Compound, Case, Functional, Remark, Result
"(Al + Ta)-doped rutile TiO₂ (8-f.u. cell, Ti sites substituted with 1 Al and 1 Ta)", "lowest-energy configuration found, (110) film epitaxially strained to IrO₂, space group Cm, axes of the ideal rutile cell with a ≤ b", r2SCAN+rVV10, "not checked against measurements; for one orientation of the dopants; from finite fields, so perhaps 2-3% low", optical permittivity along a 5.78; optical permittivity along b 5.78; optical permittivity along c 6.37
H-terminated Si(001)-(2×1) under +3.0% biaxial strain, "reaction Si3H8(g) + H* → SiH3* + Si2H6(g) (exchange with a surface group; the molecule's Si atom gives one of its own H atoms to the leaving group, and takes the surface's) at a surface Si atom, 2.51 nm² simulation cell", transition-state theory on ωB97M-V//r2SCAN+rVV10, not checked against measurements, "log10 of the rate constant of crossing the barrier in s⁻¹ (from the adsorbed state, 800 °C) 3.8; log10 of the rate constant of crossing the barrier in s⁻¹ (from the adsorbed state, 1000 °C) 5.2"